First-principles data

compound	space group	system	theory	remark	result
ferroelectric orthorhombic HfO2	-	titanium atom occupying a hafnium lattice site (Ti_{Hf}), ground-state structure at each charge state q	r2SCAN	the supercell may bias an open shell's anisotropy; not checked against measurements	dΔE_f/dε for (001) in-plane biaxial strain (positive in tension), q = -1, ε_F = 0 at the VBM 37 meV/%; first derivative of the defect formation energy with respect to tensile strain, [100] uniaxial stress, q = -1, Fermi level pinned at the top of the valence band 25 meV/%
reaction of adsorbed H2 with adsorbed F to give adsorbed HF and adsorbed H on the Al-terminated (100) surface of RuAl	-	-	r2SCAN+rVV10//rev-vdW-DF2	not checked against measurements	surface reaction energy ΔE, each adsorbate in its own cell 1.65 eV
parallel bilayer of HfS2 on H-MoTe2 in AbA BcA stacking	-	stacking sequence read from the bottom up, capital letters denote anions, lattice-matched by strain	LDA	not checked against measurements; rough, as the gap is nearly or fully closed	interlayer spacing d (between the facing atomic planes) 3.006 Å; Δφ (electrostatic potential in vacuum, above minus below) -351.2 mV; interlayer shear frequency ω_S in the rigid-layer model 18.5 1/cm; rigid-layer LBM frequency 33.3 1/cm
BF on B-precovered Mo(321) (23.4 B/nm²)	-	slab area 1.11 × 10⁻¹⁴ cm² per cell	rev-vdW-DF2	the layer has a lower arrangement that the search missed	shortest bond between an B atom of the adsorbate and an B atom of the surface 1.74 Å; minimum adsorbate–surface B–Mo distance 2.69 Å; B–F bond distance in the adsorbate 1.35 Å
amorphous Al2O3 with 7.2 OH/nm²	-	reaction Hf(OiPr)4 → Hf(OiPr)3* + OiPr* (Hf(OiPr)4 = tetraisopropoxohafnium), 2.22 nm² of surface per supercell	HSE06-D3(BJ)//r2SCAN+rVV10	r2SCAN+rVV10 missed its lab check on barriers; a higher saddle may lie on the way; an unconfirmed saddle; includes a surface proton's move; one patch of a glass that a learned potential made; other bonds change too; the saddle may be that of another motion; the slab has a lower form	transition-state energy relative to the adsorbed state 0.13 eV
hexagonal La2O3	P-3m1	interstitial In, in the lowest form on its migration path	PBEsol	a rival form or path lies close; not checked against measurements	V_rel (q = +1, E_F = VBM) 22.8 Å^3; relaxation volume at charge +1, Fermi level at the bottom of the conduction band 23.1 Å^3
CH3NCH on Co(0001)	-	-	r2SCAN+rVV10//rev-vdW-DF2	the same calculation in rev-vdW-DF2 missed its lab check	energy of formation from CH4(g), NH3(g) and H2(g) 2.16 eV
Si(001)-(2×1):H surface with SB steps of the rebonded type, bare only at the reaction site	-	reaction SiHCl3(g) → SiHCl2* + Cl* (dissociative adsorption; SiHCl2 goes to the Ge atom and Cl to the Si atom) at two neighbouring rebonded atoms at a step's foot (bare Si and bare Ge), slab model with a 4.73 nm² lateral cell	r2SCAN+rVV10	-	Si-Ge bond length of the newly formed bond in the product 2.38 Å; Cl-Si bond length of the newly formed bond in the product 2.08 Å
amorphous InGaZnO4 of low density (5.53 g/cm³)	-	O atom (bonded to 2 In and 2 Ga; 2.89 Å from the defect) at an O vacancy (charge +2; the missing O was bonded to 3 In and 1 Ga; nearest metals In at 1.7 Å, Ga at 2.5 Å, In at 2.5 Å, In at 2.6 Å and Zn at 3.0 Å)	r2SCAN	not checked against measurements; a learned potential made the glass; includes a lasting rearrangement of the glass; without the cell's charged background, about 0.2 eV higher per unit of positive charge; with the core hole its sign may differ	initial-state ΔBE(O 1s) vs. the O mean in the defect-free film 0.22 eV; O 1s binding energy shift without final-state effects, relative to the same atom in the absence of the defect -0.14 eV
gas-phase dissociative ionization e⁻ + MoCp2F2 → MoCpF2⁺ + Cp + 2 e⁻	-	-	B2GP-PLYP-D3(BJ)//ωB97X-D3(BJ)	not checked against measurements; a ground state's spin is unsure	thermochemical threshold at 0 K 9.94 eV
gaseous HfF4(C2H4)⁻	-	doublet, anion of: (ethylene)tetrafluorohafnium	ωB97X-D3(BJ)	-	zero point energy (ZPE) 1.591 eV
ferroelectric Pca2_1 Hf0.5Zr0.5O2(001) film sandwiched between W(110) electrodes under short-circuit conditions	-	8 cation planes thick, ordered alloy, bcc W strained to fit the film, abrupt single-domain model, polarization counted from cubic fluorite, with 1/2 O removed for each outermost cation at its top interface, polarized toward the top interface	r2SCAN+rVV10	the same calculation in HSE06 missed its lab check	n-type SBH (polarization away from the interface) 1.53 eV; electron injection barrier at the electrode to which the polarization points 1.06 eV; p-type Schottky barrier with polarisation pointing away from the interface 3.09 eV; E_F − E_V at the interface that the polarisation points towards 3.55 eV
amorphous SiO2 with 4.1 OH/nm²	-	reaction [C11H19O2]* + Mo(CO)6 → [C11H19O2]Mo(CO)5* + CO at a full inhibitor layer of 2,2,6,6-tetramethyl-3,5-heptanedione (enol) (bound by Hthd + OH* → C11H19O2* + H2O; 1.4 per nm²), less one molecule per cell,, 1.45 nm² of surface per supercell	optB88-vdW//r2SCAN+rVV10	not checked against measurements; from a constrained structure, not a true saddle; one patch of a glass that a learned potential made; the slab has a lower form	apparent activation energy relative to the separated reactants 1.73 eV; transition-state energy relative to the adsorbed state 2.78 eV
GaN	P63mc	Fe on Ga's site at the threading screw (c-type) dislocation, Burgers vector [0001], line along [0001], lowest core structure found, one defect per 10.4 Å of line	r2SCAN	this method missed its lab check in Si; an electronic state is unsure	binding energy to the dislocation (positive = attractive) at a Fermi level 1.02 eV above the VBM 1.30 eV; binding energy to the dislocation (positive = attractive) at a Fermi level 2.25 eV above the VBM 1.29 eV
amorphous In-Ga-Zn-O (In:Ga:Zn = 1:3:2)	-	In atom (with a share of the trapped electrons; neighbours O at 2.23, 2.37, 2.50 and 2.50 Å; nearest metal Zn at 2.98 Å; 2.7 Å from the defect) at interstitial H (charge -1; as a hydroxyl; nearest metals Zn at 2.5 Å, In at 2.7 Å, Ga at 2.8 Å, In at 2.8 Å and In at 3.0 Å)	r2SCAN	not checked against measurements; a learned potential made the glass; metals trap two of the electrons, and in HSE06 such forms are almost never as stable as charge +1; includes a lasting rearrangement of the glass; without the cell's charged background, about 0.2 eV higher per unit of positive charge; with the core hole its sign may differ	initial-state ΔBE(In 1s) vs. the In mean in the defect-free film 0.43 eV; In 1s binding energy shift without final-state effects, relative to the same atom in the absence of the defect 0.13 eV
β-phase Si3N4(0001) with surface group densities of 6.0 nm⁻² (NH2) and 6.0 nm⁻² (NH)	-	reaction N-H* + WF6 → N-WF5* + HF (first ligand exchange), slab model with a 1.50 nm² lateral cell	ωB97M-V//r2SCAN+rVV10	r2SCAN+rVV10 missed its lab check on barriers; other bonds change too	forward reaction barrier from the adsorbed state 1.08 eV; TS energy vs. separated reactants 0.08 eV; reverse barrier from the adsorbed products 0.73 eV; E_a,overall incl. desorption (largest energy increase from any state to a later one) 1.08 eV
Si-Si scission by HF(aq) (Si model cluster: Si(OH)3-SiH3)	-	with 4 extra explicit water molecules and 1 M etchant, via an associative route	LC-ωPBE-D3(BJ)/SMD//B3LYP-D4	this method missed its lab check	Gibbs energy change ΔG for forming the prereaction complex from the separated reactants at 25 °C 21.4 kJ/mol; first transition-state free energy referenced to the reactants at infinite separation (silicon–fluorine bond formation, 25 °C) 61.2 kJ/mol; relative free energy ΔG of the adduct IM1 at 25 °C (separated reactants taken as zero) 40.5 kJ/mol; ΔG(TS2, Si–Si cleavage) vs. separated reactants at 25 °C 86.3 kJ/mol; relative free energy of the bond-cleaved second intermediate bearing a new group on its center (25 °C, sum of isolated reactants set to zero) 75.0 kJ/mol; Gibbs free energy of TS3 (H transfer) relative to the separated reactants at 25 °C 76.5 kJ/mol
cyclo[CCH(O)CH2CH2CCHCHCH](ads) on Rh(111)	-	-	optB88-vdW//rev-vdW-DF2	the same calculation in rev-vdW-DF2 missed its lab check	energy of formation from H2O(g), CH4(g) and H2(g) 7.17 eV
the reaction cyclo[CCHCHCHCHCH]* → cyclo[CCCHCHCHCH]* + H* on Si-terminated Mo3Si(110)	-	-	RPBE//rev-vdW-DF2	not checked against measurements	surface reaction energy ΔE, each adsorbate in its own cell 0.28 eV
the gas-phase dissociative electron attachment e⁻ + TaO(NH2)2 → Ta(NH2)2⁻ + O	-	-	B2GP-PLYP-D3(BJ)//ωB97X-D3(BJ)	not checked against measurements; spin-contaminated	thermochemical threshold at 0 K 8.21 eV
Si DB backed by three Si atoms near the Si(001)/HfO2 interface	-	0.7 Å into the Si from interface 2, the lower (001) face of Si against HfO2, total charge 0, reaction: Si• + H2 → Si-H + H	RPBE	one path at one site in one model; the released atom ends up bonded, not free; the same calculation in HSE06 missed its lab check	initial-state energy relative to the isolated neutral dangling bond and gas-phase H2 0.30 eV; TS energy referenced to the separated reactants, neutral dangling bond and gas-phase H2 1.26 eV; formation energy of the final state from the neutral dangling bond and gas-phase H2 0.28 eV; reaction energy at infinite separation of reactants and products 1.37 eV
gaseous RuO(OH)	-	name: hydroxooxoruthenium	B2GP-PLYP-D3(BJ)//ωB97X-D3(BJ)	not checked against measurements; a ground state's spin is unsure	IP_vert 8.16 eV; adiabatic ionisation potential (AIP) 8.20 eV; vertical electron affinity (VEA) 1.47 eV; EA_ad 1.63 eV; E(neutral) − E(anion) at the anion's equilibrium geometry 1.64 eV
Al(110) slab, initially bare, with S surface coverage of 1.1 atoms per square nanometre	-	reaction S(g) → S(surface), periodic surface cell, 0.90 nm² in area	rev-vdW-DF2//r2SCAN+rVV10	r2SCAN+rVV10 missed its lab check	average reaction energy from zero to this coverage -4.90 eV
a shorted capacitor of tetragonal (P4mm) PbTiO3 (001) between Al(001) electrodes	-	17 cation planes thick, ending in TiO2, fcc Al strained to fit the film, abrupt single-domain model	r2SCAN+rVV10	the same calculation in HSE06 missed its lab check; sensitive to the k-mesh; carriers spilled into the film in r2SCAN+rVV10, so barriers and fields reflect a pinned band edge, not the interface	n-type SBH (polarization away from the interface) -0.08 eV; electron injection barrier at the electrode to which the polarization points -0.23 eV; p-type Schottky barrier with polarisation pointing away from the interface 2.06 eV; E_F − E_V at the interface that the polarisation points towards 2.21 eV